δ-AuSn [P6<sub>3</sub>/mmc], dilute Ti impurity by DFT-r2SCAN (remark: it replaces Au; with a chemical potential of -0.21 eV for the replaced atom) → enthalpy of dissolution of the solute from its elemental form -0.18 eV
La<sub>2</sub>NiBi [Pnma], neutral point defect V<sub>Ni</sub>, nickel-rich environment by r2SCAN+rVV10 → defect formation energy 1.00 eV
CoNi<sub>8</sub> [I4/mmm], (110) face, terminated by 3 Ni, with CoNi<sub>2</sub> beneath by DFT-r2SCAN → outward relaxation of surface Ni atoms relative to the slab center -0.05 Å
CsTmCdTe3 [Cmcm], (010) surface, ending in half a plane of Cs over 2 Te, from the bulk band edges by DFT-HSE06 (remark: 4f levels left out) → VBM depth below vacuum 2.95 eV
Ba<sub>3</sub>MgO [Pm-3m], (100) face, Ba<sub>2</sub>O-terminated, with BaMg beneath by r2SCAN+rVV10 → work function φ 2.38 eV
m-HfO<sub>2</sub>, (In<sub>Hf</sub>–Sr<sub>Hf</sub>) defect complex by DFT-HSE06 (remark: the host may rearrange around In_Hf–Sr_Hf(+2); the host may rearrange around In_Hf–Sr_Hf(0)) → transition level (2+/0) above E<sub>v</sub> 0.22 eV, transition level (2+/0) below E<sub>c</sub> 5.46 eV
MgRhCuAu [Pmmm], (010) surface, ending in MgAu over RhCu and, on the other side, ending in RhCu over MgAu by DFT-r2SCAN → γ<sub>avg</sub> 1.71 J/m2, average of the principal surface stresses (mean of both faces, tension positive) 1.6 N/m
dehydroxylated pyrophyllite (Al<sub>2</sub>Si<sub>4</sub>O<sub>11</sub>), point defect B<sub>Si</sub>, Wyckoff position 2i (0.23, 0.51, 0.7), at the chemical potential limit that most favours the defect by r2SCAN+rVV10 with HSE06 band edges (remark: further charges may be stable) → defect formation energy ΔH<sub>D</sub>,q (q = 0, E<sub>F</sub> = E<sub>V</sub>) 1.14 eV, defect formation energy ΔH<sub>D</sub>,q (q = -1, E<sub>F</sub> = E<sub>V</sub>) 3.26 eV
Rh2ErSi2 [I4/mmm, no. 139], (101) face, terminated by a half-occupied layer of Er over Rh by DFT-r2SCAN → work function φ 3.62 eV
orthorhombic MnP, (101) face, P-terminated, with P and 2 Mn beneath by DFT-r2SCAN → local moment on the manganese atoms nearest the surface 3.13 μ_B
Ag<sub>2</sub>ZrF<sub>6</sub> [P4<sub>2</sub>/mnm], (001) face, Ag-terminated, with 2 F beneath by DFT-r2SCAN → γ<sub>surf</sub> 0.22 J/m2
La<sub>5</sub>Ge<sub>3</sub> [P6<sub>3</sub>/mcm], (0001) face, terminated by a half layer of La, with La<sub>3</sub>Ge<sub>3</sub> beneath by DFT-r2SCAN → work function φ 2.14 eV
Tl<sub>2</sub>SiS<sub>3</sub> [P-1], point defect V<sub>S</sub>, Wyckoff position 2i (0.13, 0.51, 0.23), at the chemical potential limit that most favours the defect by r2SCAN+rVV10 with HSE06 band edges (remark: further charges may be stable) → defect formation energy ΔH<sub>D</sub>,q (q = +2, E<sub>F</sub> = E<sub>V</sub>) -0.43 eV, defect formation energy ΔH<sub>D</sub>,q (q = +1, E<sub>F</sub> = E<sub>V</sub>) 0.35 eV, defect formation energy ΔH<sub>D</sub>,q (q = 0, E<sub>F</sub> = E<sub>V</sub>) 1.20 eV, defect formation energy ΔH<sub>D</sub>,q (q = -1, E<sub>F</sub> = E<sub>V</sub>) 3.83 eV, defect formation energy ΔH<sub>D</sub>,q (q = -2, E<sub>F</sub> = E<sub>V</sub>) 6.09 eV
TiFeSb [F-43m], (100) surface, ending in half a plane of Fe over TiSb by DFT-r2SCAN → work function φ 3.31 eV
Mg<sub>15</sub>Cr [P-6m2], neutral point defect V<sub>Mg</sub>, 2h site at (1/3, 2/3, 0.25), Mg-rich conditions by DFT-r2SCAN → unrelaxed defect formation energy 0.80 eV, net magnetic moment change Δμ 0.1 μ_B
AgSiF5 [C2/c], (11-1) surface, ending in Ag over F, from the bulk band edges by DFT-HSE06 → electron affinity 2.54 eV